Simulation summary

Within DFT (r2SCAN), InWO2 (space group R-3m) is found to have a density of 10.49 g/cm³, an energy above competing phases of 308 meV/atom, a cohesive energy of 5.28 eV/atom and a states at Fermi level of 0.36 per eV per atom.